First-principles data

We ran MEAM (force field) on rhombohedral MnFeCo<sub>3</sub>Ni<sub>3</sub> (R-3m, #166) and found that its modulus of rigidity (Hill average) is 82.55 GPa, its VRH-averaged elastic modulus E is 218.1 GPa, its C<sub>11</sub> is 313.2 GPa, its C<sub>12</sub> is 143.2 GPa, its C<sub>13</sub> is 141.8 GPa and its C<sub>33</sub> is 352.4 GPa.
When monoclinic ScGa<sub>3</sub>Al<sub>4</sub>N<sub>8</sub> (Pm, #6) is calculated with PET-MAD-S 1.6 (machine-learned potential), the bulk modulus B is 190 GPa.
When tetragonal MnNi<sub>3</sub> (P4/mmm, #123) (+1.6% uniaxial strain along [001]) is calculated with DFT-PBE, the mean ε<sub>trans</sub> is -0.572 %.
When rhombohedral InBP<sub>2</sub> (R3m, #160) is calculated with DFT-PBE, the unit-cell parameter a is 3.687 Å, the lattice parameter c is 37.74 Å, the calculated density is 4.207 g cm⁻³ and the mean distance to the closest neighbouring atom is 2.171 Å.